Calculated properties

LAK on r2SCAN geometries run on amorphous phase of InGaZnO4 (3 K/ps quench), O atom (bonded to 1 In and 2 Zn; 2.98 Å from the defect) at interstitial H (charge +1; as a hydroxyl; nearest metals Ga at 2.4 Å, In at 2.6 Å, Zn at 2.7 Å, Zn at 2.7 Å and Ga at 2.9 Å) (remark: such values missed their lab check; a learned potential made the glass; the sign means little, as η is near 1) finished: ¹⁷O QCC (C_Q) = -4.64 MHz